| Crystal | System | Method | Remark | Br 3d5/2 binding energy (referenced to the vacuum level of the adsorbate-free surface, calibrated to one measured line) [eV] |
|---|---|---|---|---|
| hydroxylated m-HfO2(-111) slab with 2.3 singly coordinated and 2.3 bridge-bonded OH groups per nm² of surface | Br atom (in Br3Hf; bonded to Hf) of reacted HfBr4 (split into Br3Hf (on Hf and O) and Br (on Hf)), at a coverage of 0.76/nm² | r2SCAN ΔSCF on r2SCAN+rVV10 geometries | its lab check passed, but had no case like this; other products may be lower | 74.01 |